Calculated properties

We ran r²SCAN with spin–orbit coupling on La3InTe6 (Cmc21) and found that its valence-band spin splitting is 0.00 meV and its conduction-band spin splitting Δc is 3 meV. When CdZn2Te3 (Cc) is calculated with r²SCAN with spin–orbit coupling, the valence-band spin splitting is 0.00 meV and the conduction-band spin splitting Δc is 0.00 meV. When Y3BiSe6 (P21/m) is calculated with r²SCAN with spin–orbit coupling, the valence-band spin splitting is 0.00 meV, the linear-in-k valence-band spin-splitting parameter is 0.00 eV Å, the conduction-band spin splitting Δc is 0.00 meV and the spin-splitting coefficient α for conduction electrons is 0.00 eV Å. We ran r²SCAN with spin–orbit coupling on Na5OsO4N (Cmcm) and found that its valence-band spin splitting is 0.00 meV, its linear-in-k valence-band spin-splitting parameter is 0.00 eV Å, its conduction-band spin splitting Δc is 0.00 meV and its spin-splitting coefficient α for conduction electrons is 0.00 eV Å. When Na2Te4O9 (P-1) is calculated with r²SCAN with spin–orbit coupling, the valence-band spin splitting is 0.00 meV, the linear-in-k valence-band spin-splitting parameter is 0.00 eV Å, the conduction-band spin splitting Δc is 0.00 meV and the spin-splitting coefficient α for conduction electrons is 0.00 eV Å. When HgCdZnF6 (P-31c) is calculated with r²SCAN with spin–orbit coupling, the valence-band spin splitting is 0.00 meV, the linear-in-k valence-band spin-splitting parameter is 0.00 eV Å, the conduction-band spin splitting Δc is 0.00 meV and the spin-splitting coefficient α for conduction electrons is 0.00 eV Å. We ran r²SCAN with spin–orbit coupling on NH4AlBP2O8(OH) (P21/c) and found that its valence-band spin splitting is 0.00 meV, its linear-in-k valence-band spin-splitting parameter is 0.00 eV Å, its conduction-band spin splitting Δc is 0.00 meV and its spin-splitting coefficient α for conduction electrons is 0.00 eV Å. When La2TiNbN5 (Cmc21) is calculated with r²SCAN with spin–orbit coupling, the valence-band spin splitting is 4 meV and the conduction-band spin splitting Δc is 0.00 meV. When LiVFeSi (F-43m) is calculated with r²SCAN with spin–orbit coupling, the valence-band spin splitting is 0.00 meV and the conduction-band spin splitting Δc is 0.00 meV. We ran r²SCAN with spin–orbit coupling on C7H14Br2O3 (Pmn21) and found that its valence-band spin splitting is 0.00 meV and its conduction-band spin splitting Δc is 3 meV. When YAgW2O8 (P-1) is calculated with r²SCAN with spin–orbit coupling, the valence-band spin splitting is 0.00 meV, the linear-in-k valence-band spin-splitting parameter is 0.00 eV Å, the conduction-band spin splitting Δc is 0.00 meV and the spin-splitting coefficient α for conduction electrons is 0.00 eV Å. We ran r²SCAN with spin–orbit coupling on MgB4 (Pnma) and found that its valence-band spin splitting is 0.00 meV, its linear-in-k valence-band spin-splitting parameter is 0.00 eV Å, its conduction-band spin splitting Δc is 0.00 meV and its spin-splitting coefficient α for conduction electrons is 0.00 eV Å. When NaMgPSO3·9H2O (P21) is calculated with r²SCAN with spin–orbit coupling, the valence-band spin splitting is 0.00 meV and the conduction-band spin splitting Δc is 0.00 meV. We ran r²SCAN with spin–orbit coupling on (H3O)TcO4 (P1) and found that its valence-band spin splitting is 0.00 meV and its conduction-band spin splitting Δc is 0.00 meV. When KAgZrSe3 (Cmcm) is calculated with r²SCAN with spin–orbit coupling, the valence-band spin splitting is 0.00 meV, the linear-in-k valence-band spin-splitting parameter is 0.00 eV Å, the conduction-band spin splitting Δc is 0.00 meV and the spin-splitting coefficient α for conduction electrons is 0.00 eV Å. When POCl3 (Pnma) is calculated with r²SCAN with spin–orbit coupling, the valence-band spin splitting is 0.00 meV, the linear-in-k valence-band spin-splitting parameter is 0.00 eV Å, the conduction-band spin splitting Δc is 0.00 meV and the spin-splitting coefficient α for conduction electrons is 0.00 eV Å.